Q: What does DFT (PBEsol) give for the (100) facet of orthorhombic CaTiO3 (10.9 Å thick film)?
A: The electron affinity is 3.69 eV.

Q: What does DFT (LDA) give for a two-dimensional structure of PbSnO2 (#99) (1 layer thick) (remark: doubtful)?
A: The electron affinity is 3.06 eV.

Q: What does DFT (PBEsol) give for the (100) facet of BiTaTe4 (#31) (5.8 Å thick film)?
A: The electron affinity is 4.47 eV.

Q: What does LAK give for the (100) facet of Ag3PS4 (#31) (11.3 Å thick film)?
A: The electron affinity is 3.51 eV.

Q: What does DFT (PBE) give for the (100) surface of InGaAlAs3 (Imm2) (4.2 Å film)?
A: The electron affinity is 3.75 eV.

Q: What does DFT (PBEsol) give for the (100) facet of Ga5As4Sb (#44) (6.1 Å thick film)?
A: The electron affinity is 4.81 eV.

Q: What does DFT (LDA) give for the (100) facet of In3GaTe2Se2 (#5) (4.1 Å thick film)?
A: The electron affinity is 4.13 eV.

Task: estimate the DFT (PBEsol) result for the N(S) defect in a sheet of WSSe (1 out of 12).
Answer: electron affinity 5.13 eV

Task: estimate the DFT (LDA) result for the (0001) facet of β-Ge3N4 (#176) (6.2 Å thick film).
Answer: electron affinity 5.26 eV

Task: estimate the DFT (PBEsol) result for the (100) facet of InGaAl2N4 (#82) (6.8 Å thick film).
Answer: electron affinity 4.61 eV

Q: What does DFT (r2SCAN) give for the (010) surface of SnSiO4 (Cmmm) (12.9 Å film)?
A: The electron affinity is 5.37 eV.

Q: What does DFT (PBE) give for the v(Mo)^{0} defect in a sheet of MoSTe (supercell of 36 atoms at an in-plane biaxial strain of +1%) (remark: doubtful)?
A: The electron affinity is 4.33 eV.